Relaxed structures from a DFT study of interstitial O near the interface of SiO2 on Si(111)

They can include metastable forms and reference structures, such as a clean host or a free molecule. Learned potentials proposed many of the starting structures, and made any amorphous part.

A periodic cell (H6O86Si182, charge +1, net moment 1 μB), relaxed in HSE06:
274
Lattice="11.5491 0 0 0 13.3358 0 -0.2515 0.7446 30.4363" pbc="T T T"
Si 9.538 3.617 0.561
Si 7.617 0.198 0.669
Si 11.44 0.279 0.7
Si 0.021 6.904 0.733
Si 3.75 6.925 0.73
Si 1.843 10.277 0.731
Si 5.592 10.339 0.682
Si 9.577 10.258 0.675
Si 3.772 0.389 0.805
Si 1.946 3.447 0.76
Si 5.673 3.598 0.834
Si 7.608 6.857 0.849
Si 7.648 2.462 1.409
Si 7.581 9.173 1.357
Si 11.453 2.504 1.456
Si 1.892 5.72 1.488
Si 9.607 5.805 1.482
Si 3.748 9.15 1.517
Si 11.486 9.139 1.499
Si 1.848 12.518 1.458
Si 5.674 12.524 1.515
Si 9.549 12.469 1.492
Si 5.658 5.818 1.589
Si 3.822 2.504 1.769
Si 7.644 2.471 3.792
Si 11.465 2.491 3.826
Si 1.867 5.774 3.848
Si 9.581 5.801 3.834
Si 11.471 9.14 3.844
Si 7.611 9.159 3.754
Si 1.844 12.495 3.823
Si 9.548 12.478 3.84
Si 5.681 5.821 3.915
Si 3.77 9.148 3.861
Si 5.689 12.496 3.863
Si 3.788 2.487 4.052
Si 9.554 1.368 4.622
Si 7.641 4.698 4.603
Si 1.848 8.015 4.617
Si 9.531 8.04 4.597
Si 5.711 8.059 4.636
Si 3.762 11.38 4.637
Si 7.622 11.363 4.609
Si 11.477 11.37 4.62
Si 1.823 1.362 4.668
Si 5.746 1.366 4.679
Si 3.776 4.723 4.731
Si 11.487 4.696 4.65
Si 1.832 1.357 7.018
Si 5.729 1.361 7.017
Si 9.552 1.368 6.979
Si 7.64 4.706 6.959
Si 11.483 4.702 6.995
Si 1.851 8.024 6.968
Si 9.541 8.037 6.967
Si 5.712 8.05 6.988
Si 3.771 11.374 6.992
Si 7.631 11.36 6.967
Si 11.472 11.369 6.972
Si 3.779 4.713 7.052
Si 7.646 0.239 7.778
Si 11.458 0.244 7.793
Si 3.783 0.262 7.786
Si 1.849 3.587 7.79
Si 5.729 3.596 7.765
Si 9.554 3.595 7.759
Si 3.784 6.943 7.781
Si 7.627 6.926 7.777
Si 11.475 6.93 7.766
Si 1.842 10.248 7.752
Si 5.707 10.27 7.774
Si 9.554 10.257 7.769
Si 3.784 0.263 10.146
Si 1.853 3.589 10.13
Si 5.736 3.595 10.104
Si 9.554 3.601 10.105
Si -0.064 6.929 10.125
Si 3.784 6.929 10.123
Si 7.625 6.928 10.14
Si 1.837 10.242 10.1
Si 5.713 10.264 10.125
Si 9.557 10.261 10.131
Si 7.636 13.575 10.123
Si 11.456 13.578 10.145
Si -0.084 2.481 10.887
Si 3.808 2.514 10.885
Si 7.652 2.464 10.89
Si 1.867 5.811 10.913
Si 5.697 5.803 10.918
Si 9.562 5.824 10.905
Si -0.077 9.143 10.94
Si 3.775 9.156 10.873
Si 7.64 9.158 10.926
Si 1.849 12.46 10.882
Si 5.714 12.479 10.931
Si 9.534 12.473 10.963
Si -0.078 2.484 13.224
Si 3.821 2.542 13.226
Si 7.665 2.461 13.233
Si 3.774 9.151 13.205
Si 1.844 12.444 13.222
Si 1.879 5.805 13.269
Si 5.684 5.786 13.274
Si 9.574 5.827 13.254
Si -0.085 9.136 13.309
Si 7.649 9.16 13.286
Si 5.712 12.476 13.29
Si 9.508 12.484 13.331
Si 1.895 1.373 13.836
Si 5.7 8.035 13.948
Si 5.719 1.393 14.007
Si -0.053 4.699 14.024
Si 7.652 4.688 13.967
Si 1.881 8.03 14.032
Si 3.777 11.352 14.025
Si 9.579 1.387 14.109
Si 9.537 8.021 14.138
Si -0.102 11.379 14.059
Si 3.771 4.722 14.194
Si 7.599 11.351 14.186
Si 1.957 1.378 16.116
Si 5.697 1.357 16.339
Si 7.627 4.588 16.28
Si 5.649 8.049 16.255
Si -0.033 4.713 16.365
Si 1.92 8.036 16.371
Si 3.752 11.326 16.369
Si -0.111 11.435 16.408
Si 9.608 1.416 16.492
Si 9.737 8.097 16.519
Si 3.767 4.736 16.638
Si 7.567 11.327 16.598
Si 3.789 13.559 17.03
Si 0.102 13.678 17.049
Si 1.786 10.264 17.089
Si 1.811 3.471 17.155
Si 5.75 3.547 17.186
Si 9.601 3.683 17.245
Si 0.076 6.912 17.18
Si 7.617 13.638 17.152
Si 7.183 6.645 17.276
Si 3.841 7.062 17.31
Si 5.574 10.148 17.289
Si 9.579 10.289 17.311
O 8.593 7.413 17.492
H 3.749 13.611 18.509
O 0.562 0.482 18.629
O 1.514 3.02 18.726
O 6.513 6.293 18.728
O 1.645 10.263 18.712
O 7.428 0.526 18.768
O 6.063 3.683 18.807
O 9.716 3.885 18.879
O 4.045 7.478 18.91
O 5.237 9.841 18.889
O 9.584 10.063 18.951
Si 1.196 1.657 19.549
Si 0.172 6.796 19.529
Si 6.417 4.995 19.703
H 1.2 5.812 19.933
Si 4.511 8.734 19.862
O 10.249 6.244 20.03
O 0.601 8.265 20.119
O 7.929 11.692 20.112
Si 8.018 13.298 20.145
Si 9.477 4.815 20.199
Si 1.6 9.55 20.154
O 2.544 1.132 20.259
O 9.545 13.768 20.307
O 7.874 4.902 20.388
Si 8.883 10.413 20.368
O 3.133 9.225 20.548
O 0.109 1.91 20.707
O 5.206 5.132 20.769
O 7.969 9.24 20.986
O 5.522 8.465 21.118
O 1.066 10.647 21.194
O 7.204 0.549 21.37
Si 10.625 0.884 21.412
O 10.04 4.156 21.541
O 10.003 10.739 21.464
O 4.761 1.425 21.551
Si 3.165 1.498 21.697
O -0.159 12.902 21.929
Si 6.722 9.12 22.015
Si -0.146 11.292 22.018
O 2.704 2.992 22.13
Si 6.025 0.881 22.379
Si 5.122 5.404 22.363
O 9.969 1.754 22.613
O 1.372 6.904 22.611
O 6.325 10.561 22.63
O 6.587 5.993 22.679
O 3.903 6.39 22.791
O 2.638 13.804 22.836
Si 10.384 3.311 22.859
H 0.616 7.354 22.989
O 0.385 3.375 23.196
O 5.039 4.055 23.243
O 5.586 12.932 23.213
O 6.579 1.97 23.418
O 7.152 8.316 23.369
Si 1.941 3.391 23.509
O 0.008 10.836 23.544
Si 2.505 6.354 23.629
Si 6.039 11.547 23.87
Si 7.025 6.828 23.975
O 9.677 3.942 24.15
O 2.321 4.826 24.073
Si 5.978 3.204 24.236
Si 2.262 0.721 24.399
O 2.332 2.312 24.647
O 8.417 6.263 24.603
O 0.748 13.607 24.673
O 4.811 11.061 24.79
O 7.214 4.004 24.86
O 7.315 11.772 24.859
H 9.851 13.118 24.884
O 5.81 6.62 25.046
O 2.361 7.151 25.038
Si 0.711 10.588 24.962
O 2.29 10.886 24.952
Si 8.637 4.713 25.079
O 0.573 9.029 25.305
O 3.305 13.257 25.336
O 5.061 2.736 25.475
Si 3.539 11.674 25.572
Si 11.106 13.072 25.63
O -0.006 11.556 26.038
Si 1.454 7.944 26.109
Si 7.511 11.994 26.453
O 9.099 4.639 26.628
Si 5.728 6.278 26.629
O 8.915 11.328 26.915
O 7.46 13.557 26.855
Si 5.1 3.248 27.002
O 5.773 4.72 27.035
O 0.323 7.142 26.971
O 10.964 13.969 26.955
O 7.034 7.028 27.167
O 2.448 8.594 27.212
O 3.752 11.462 27.167
O 4.361 6.825 27.255
O 6.347 11.251 27.259
O 3.638 3.327 27.649
O 8.514 2.388 27.815
O 10.948 3.152 27.824
O 10.609 9.386 27.796
O 1.572 1.766 27.936
O 5.942 2.181 27.863
Si 9.431 3.698 27.9
Si 7.312 1.354 27.995
Si 3.749 8.088 28.025
Si 4.998 10.847 28
Si -0.026 1.655 28.05
O 9.457 7.061 28.114
Si 10.89 7.802 28.081
O 4.862 9.245 28.052
Si 9.29 10.286 28.089
Si 7.96 7.638 28.298
O 8.054 9.248 28.251
Si 2.68 2.627 28.724
O 9.222 4.416 29.344
O 11.1 1.075 29.499
O -0.002 7.638 29.542
O 3.383 7.665 29.531
O 9.46 11.1 29.473
O 5.061 11.372 29.52
O 7.361 14.048 29.475
O 3.496 1.567 29.649
O 1.968 3.797 29.611
O 7.27 7.238 29.687
H 1.601 10.991 29.677
H 5.259 4.363 29.793

A periodic cell (H6O86Si182, charge -1, net moment 1 μB), relaxed in HSE06:
274
Lattice="11.5491 0 0 0 13.3358 0 -0.2515 0.7446 30.4363" pbc="T T T"
Si 9.559 3.615 0.545
Si 7.645 0.195 0.681
Si 11.453 0.27 0.706
Si 0.032 6.899 0.726
Si 3.764 6.929 0.733
Si 9.585 10.248 0.689
Si 1.862 10.27 0.743
Si 5.603 10.332 0.695
Si 3.793 0.377 0.816
Si 1.965 3.438 0.762
Si 5.691 3.591 0.838
Si 7.621 6.856 0.858
Si 7.669 2.46 1.406
Si 11.467 2.497 1.45
Si 7.59 9.166 1.371
Si 1.904 5.714 1.476
Si 9.618 5.798 1.476
Si 3.761 9.143 1.535
Si 11.499 9.13 1.498
Si 1.862 12.511 1.462
Si 5.697 12.517 1.517
Si 9.567 12.456 1.506
Si 5.668 5.811 1.588
Si 3.836 2.494 1.77
Si 7.677 2.464 3.793
Si 11.495 2.483 3.824
Si 1.897 5.766 3.843
Si 9.61 5.792 3.833
Si 11.502 9.13 3.849
Si 7.638 9.151 3.768
Si 1.874 12.487 3.83
Si 5.707 5.811 3.917
Si 3.8 9.14 3.877
Si 5.725 12.49 3.869
Si 9.583 12.465 3.856
Si 3.82 2.479 4.056
Si 9.584 1.358 4.623
Si -0.035 4.686 4.646
Si 7.668 4.689 4.603
Si 1.875 8.002 4.621
Si 5.738 8.045 4.642
Si 9.559 8.029 4.6
Si -0.038 11.356 4.633
Si 3.795 11.374 4.638
Si 7.651 11.354 4.62
Si 1.851 1.354 4.668
Si 5.775 1.359 4.683
Si 3.801 4.712 4.733
Si 1.871 1.348 7.021
Si 5.77 1.355 7.026
Si 9.594 1.356 6.981
Si -0.026 4.691 6.993
Si 7.679 4.695 6.962
Si 1.893 8.01 6.976
Si 5.752 8.037 6.994
Si 9.583 8.025 6.973
Si -0.026 11.352 6.99
Si 3.818 11.367 6.994
Si 7.673 11.35 6.979
Si 3.818 4.703 7.059
Si -0.051 0.231 7.796
Si 7.684 0.231 7.782
Si 3.821 0.253 7.789
Si 1.885 3.576 7.792
Si 5.766 3.588 7.777
Si 9.592 3.581 7.757
Si -0.036 6.915 7.769
Si 3.824 6.93 7.79
Si 7.666 6.911 7.78
Si 1.9 10.231 7.762
Si 9.596 10.244 7.776
Si 5.746 10.254 7.777
Si 1.898 3.579 10.135
Si 5.786 3.59 10.123
Si 9.603 3.584 10.104
Si -0.014 6.912 10.129
Si 3.839 6.914 10.135
Si 7.676 6.912 10.145
Si 1.924 10.22 10.115
Si 5.765 10.245 10.129
Si 9.615 10.248 10.139
Si -0.043 13.564 10.149
Si 7.687 13.568 10.13
Si 3.832 0.252 10.152
Si -0.039 2.465 10.893
Si 3.85 2.503 10.886
Si 7.7 2.455 10.902
Si 1.916 5.799 10.919
Si 5.748 5.799 10.943
Si 9.608 5.801 10.906
Si -0.007 9.132 10.916
Si 3.855 9.123 10.929
Si 7.69 9.142 10.923
Si 1.896 12.439 10.884
Si 5.762 12.461 10.92
Si 9.582 12.461 10.965
Si -0.026 2.471 13.234
Si 3.869 2.533 13.228
Si 1.897 12.42 13.226
Si 7.722 2.459 13.251
Si 1.938 5.798 13.276
Si 5.747 5.787 13.308
Si 9.624 5.801 13.256
Si 0.017 9.129 13.274
Si 3.892 9.101 13.284
Si 7.716 9.143 13.282
Si 5.77 12.46 13.274
Si 9.566 12.475 13.334
Si 1.946 1.349 13.828
Si 5.766 1.374 13.978
Si 0.004 4.69 14.028
Si 7.694 4.679 14.007
Si 3.839 11.329 14.009
Si 9.629 1.373 14.127
Si 1.952 8.015 14.057
Si 5.836 8.001 14.1
Si 9.634 8.021 14.052
Si -0.058 11.351 14.057
Si 3.823 4.712 14.2
Si 7.652 11.334 14.17
Si 1.986 1.328 16.107
Si 5.734 1.32 16.301
Si 7.673 4.56 16.325
Si 3.799 11.286 16.343
Si 0.013 4.7 16.369
Si 1.991 7.985 16.404
Si 9.72 8.002 16.391
Si -0.111 11.335 16.412
Si 9.664 1.401 16.516
Si 5.976 7.977 16.46
Si 3.827 4.72 16.643
Si 7.598 11.318 16.581
Si 3.831 13.517 17.005
Si 0.123 13.599 17.034
Si 1.857 3.446 17.121
Si 1.831 10.229 17.058
Si 7.656 13.621 17.12
Si 5.766 3.48 17.193
Si 9.645 3.677 17.248
Si 0.065 6.898 17.208
Si 3.987 7.055 17.345
Si 5.626 10.134 17.294
Si 9.53 10.156 17.289
Si 7.435 6.433 17.692
H 3.798 13.582 18.485
O 0.607 13.768 18.608
O 7.399 0.492 18.733
O 1.569 2.981 18.69
O 6.152 6.051 18.694
O 8.711 6.373 18.68
O 1.77 10.349 18.685
O 5.93 3.476 18.845
O 9.742 3.969 18.852
O 4.009 7.574 18.935
O 5.283 9.901 18.912
O 9.531 9.969 18.934
Si 1.214 1.632 19.51
Si 0.289 6.875 19.567
Si 6.244 4.807 19.743
H 1.448 5.994 19.84
Si 4.525 8.808 19.876
Si 9.306 5.144 19.959
O 0.688 8.387 20.088
Si 1.668 9.671 20.138
O 7.949 11.683 20.096
Si 8.009 13.292 20.108
O 9.529 13.784 20.25
O 2.545 1.111 20.262
O 10.506 6.302 20.267
O 7.708 4.812 20.374
Si 8.891 10.397 20.355
O 0.108 1.917 20.637
O 3.188 9.36 20.598
O 5.063 4.94 20.853
O 7.98 9.264 21.048
O 5.531 8.489 21.125
O 1.103 10.804 21.133
O 7.185 0.528 21.338
Si 10.583 0.955 21.359
O 9.804 4.321 21.394
O 10.047 10.747 21.405
O 4.749 1.45 21.556
Si 3.152 1.516 21.691
Si 6.711 9.138 22.04
Si -0.138 11.362 21.977
O 11.309 12.971 21.951
O 2.688 3.008 22.116
Si 6.028 0.904 22.353
Si 5.054 5.354 22.408
O 9.912 1.885 22.493
Si 10.27 3.487 22.639
O 1.37 6.958 22.568
O 6.514 5.983 22.675
O 6.293 10.571 22.67
O 3.863 6.384 22.814
H 0.458 7.076 22.833
O 2.621 13.828 22.84
O 0.304 3.547 22.939
O 5.588 12.971 23.218
O 6.594 2.003 23.376
Si 1.809 3.441 23.416
O 4.986 4.067 23.382
O 7.115 8.312 23.386
O 0.038 10.857 23.491
Si 2.448 6.364 23.613
Si 6.013 11.586 23.883
Si 6.975 6.817 23.964
O 9.669 4.016 24.054
O 2.217 4.843 24.053
Si 5.988 3.18 24.27
Si 2.173 0.763 24.376
O 2.116 2.358 24.587
O 8.364 6.267 24.604
O 0.679 13.579 24.638
O 4.771 11.151 24.813
O 7.226 3.973 24.902
Si 0.686 10.611 24.932
O 7.292 11.792 24.874
H 9.774 13.157 24.897
Si 8.646 4.716 25.041
O 2.326 7.154 25.032
O 2.259 10.937 24.992
O 5.77 6.625 25.052
O 0.556 9.055 25.29
O 3.22 13.337 25.352
O 5.106 2.635 25.511
Si 3.495 11.759 25.592
Si 11.044 13.074 25.613
O -0.089 11.547 25.997
Si 1.422 7.959 26.091
Si 7.489 12.018 26.465
O 9.151 4.635 26.586
Si 5.693 6.269 26.627
O 0.288 7.156 26.949
O 8.888 11.349 26.933
O 7.444 13.583 26.86
Si 5.097 3.214 27.015
O 5.72 4.707 27.017
O 10.953 13.956 26.955
O 7.007 6.995 27.182
O 2.412 8.594 27.209
O 3.731 11.544 27.187
O 4.338 6.831 27.265
O 6.324 11.285 27.273
O 3.622 3.277 27.633
O 8.518 2.407 27.794
O 10.964 3.136 27.823
O 10.583 9.392 27.793
O 5.953 2.202 27.93
Si 9.454 3.706 27.875
Si 7.326 1.372 28.013
O 1.568 1.724 27.957
Si 3.724 8.106 28.013
O 4.823 9.278 27.994
Si 4.967 10.88 27.999
Si -0.032 1.633 28.056
O 9.438 7.066 28.109
Si 10.87 7.809 28.073
Si 9.262 10.287 28.089
O 8.024 9.245 28.215
Si 7.938 7.635 28.291
Si 2.68 2.593 28.731
O 9.245 4.423 29.322
O 11.084 1.056 29.502
O -0.011 7.638 29.528
O 3.39 7.706 29.531
O 9.434 11.081 29.481
O 5.045 11.357 29.533
O 7.413 14.051 29.483
O 1.982 3.776 29.61
O 3.508 1.542 29.653
O 7.265 7.254 29.691
H 1.632 10.979 29.688
H 5.277 4.359 29.796
